DFT results

Crystal; Space group; Functional; net spin moment [Bohr magnetons per atom]
CeLuCu2O2S2; P4mm; r2SCAN meta-GGA; 0.0
Ba3MnFe2O8; P-3m1; r2SCAN+U; 0.0
D03 FeCo3; -; r2SCAN meta-GGA; 2.1
Ca3Co4Ga4; I-43m; r2SCAN meta-GGA; 0.0